| crystal | symmetry | system | method | work function φ [eV] |
|---|---|---|---|---|
| Nb2CN | R-3m | (11-20) surface, 6.3 Å film | PBE | 3.8 |